Crystal; Space group; Functional; Remark; Result
defect chalcopyrite Ga2ZnS4; -; HSE06; -; "calculated minimum direct band gap 3.55 eV; calculated band gap with SOC 3.52 eV"
MoNb3S6; P6_322, No. 182; HSE06; -; calculated minimum direct band gap 0.10 eV
Mo2AmTlO8; P4/nnc, No. 126; HSE06; -; calculated minimum direct band gap 3.17 eV
C20H26Cl4F2N8P4; P-1; r²SCAN+rVV10; -; calculated minimum direct band gap 3.83 eV
KIF6; R-3, No. 148; HSE06; -; "calculated minimum direct band gap 5.19 eV; calculated band gap with SOC 4.71 eV; calculated SOC-corrected minimum direct gap 4.73 eV"
LiAsSeS; Pm, No. 6; HSE06; -; "calculated minimum direct band gap 0.55 eV; calculated band gap with SOC 0.40 eV; calculated SOC-corrected minimum direct gap 0.40 eV"
Mn2K3GeCl9; P-3m1, No. 164; r²SCAN+U+rVV10; -; calculated minimum direct band gap 3.43 eV
CeRb2S2Cl2; I4/mmm, No. 139; HSE06; -; "calculated minimum direct band gap 1.45 eV; calculated band gap with SOC 1.28 eV; calculated SOC-corrected minimum direct gap 1.28 eV"
AgSeS5; P-1, No. 2; HSE06; -; "calculated minimum direct band gap 0.93 eV; calculated band gap with SOC 0.93 eV"
KCsSiTe2S; P-1, No. 2; r²SCAN+rVV10; -; "calculated minimum direct band gap 2.45 eV; calculated band gap with SOC 2.28 eV"
C14H8N4S2; P2_1/c, No. 14; HSE06; -; "calculated minimum direct band gap 2.31 eV; calculated band gap with SOC 2.30 eV"
rhombohedral MnNiLa2O6; R-3, No. 148; HSE06; -; calculated minimum direct band gap 3.35 eV
PuInBr5; P-1, No. 2; HSE06; -; calculated minimum direct band gap 0.43 eV
PaScLiSe4; Imma, No. 74; r²SCAN+rVV10; -; "calculated minimum direct band gap 0.38 eV; calculated band gap with SOC 0.21 eV"
BiCoO5As; P-1, No. 2; HSE06; -; "calculated minimum direct band gap 4.10 eV; calculated band gap with SOC 3.80 eV"
CaMnP2O7; P21/c; HSE06; -; calculated minimum direct band gap 5.76 eV
ErNa3Br6; C2, No. 5; r²SCAN+rVV10; 4f levels left out; calculated minimum direct band gap 5.05 eV
KBeInF4; P21/m; HSE06; -; "calculated minimum direct band gap 1.75 eV; calculated band gap with SOC 1.73 eV"
VCa2O4; I-42d, No. 122; HSE06; -; calculated minimum direct band gap 2.84 eV
BiBr2F; Immm; HSE06; -; "calculated minimum direct band gap 3.59 eV; calculated band gap with SOC 2.59 eV; calculated SOC-corrected minimum direct gap 2.67 eV"
KAgBeCl4; P21/m; HSE06; -; "calculated minimum direct band gap 5.18 eV; calculated band gap with SOC 5.07 eV"
CuAgTl2S2; Ibam, No. 72; HSE06; -; "calculated minimum direct band gap 1.14 eV; calculated band gap with SOC 0.82 eV; calculated SOC-corrected minimum direct gap 1.03 eV"
Pt3NbMg2Sb3; Cc, No. 9; HSE06; -; "calculated minimum direct band gap 0.76 eV; calculated band gap with SOC 0.64 eV; calculated SOC-corrected minimum direct gap 0.64 eV"
PaCuFrS3; Cmcm, No. 63; r²SCAN+rVV10; -; "calculated minimum direct band gap 0.72 eV; calculated band gap with SOC 0.58 eV"